1. monoclinic CaN₂Cl₂ in C2/m: GW (G₀W₀@PBEsol) calculated lowest direct band-gap energy E_dir 9.619 eV